{"formula": "pseudomorphic Al0.25Ga0.75As/GaAs(001)", "case": "Al atom (bonded to 4 As at 2.44 to 2.47 Å; 3.2 Å from the defect's centre; 3.5 Å into the Al0.25Ga0.75As from the interface) at interstitial H (charge +1; 5.6 Å into the Al0.25Ga0.75As from the interface) in a stack", "xc": "DFT-HSE06", "remark": "one small model of the interface; the alloy is an ordered stand-in", "intrinsic-atomic-orbital (IAO) charge of Al (ground state) [e]": 0.30}
{"formula": "amorphous HfO2 film on amorphous Al2O3", "case": "Al atom (bonded to 4 O at 1.72 to 1.93 Å; 2.7 Å from the defect's centre; 5.1 Å into the amorphous Al2O3 from the other interface) at an O vacancy (charge +2; 4.2 Å into the amorphous Al2O3 from the interface) in a stack", "xc": "DFT-HSE06", "remark": "one small model of the interface; includes a wider rearrangement of the stack", "intrinsic-atomic-orbital (IAO) charge of Al (ground state) [e]": 1.37}
{"formula": "polar-oriented Al0.25Ga0.75N with Si3N4 overlayers", "case": "Al atom (bonded to 3 N at 1.81 to 1.82 Å; 2.4 Å from the defect's centre; 5.7 Å into the Al0.25Ga0.75N from the interface at the metal face (0001) of Al0.25Ga0.75N) at an N vacancy (charge +3; 5.8 Å into the Al0.25Ga0.75N from the interface at the N face (000-1) of Al0.25Ga0.75N) in a stack", "xc": "DFT-HSE06", "remark": "one small model of the interface", "intrinsic-atomic-orbital (IAO) charge of Al (ground state) [e]": 1.12}
{"formula": "amorphous Al2O3 film on amorphous InGa3Zn2O8", "case": "Al atom (bonded to 1 H at 1.64 Å and 3 O at 1.72 to 1.78 Å; bonded to the added H; 1.8 Å into the amorphous Al2O3 from the interface) at an O vacancy with added 2 H (charge +2; 0.1 Å into the amorphous Al2O3 from the interface) in a stack", "xc": "DFT-HSE06", "remark": "one small model of the interface; includes a wider rearrangement of the stack", "intrinsic-atomic-orbital (IAO) charge of Al (ground state) [e]": 1.24}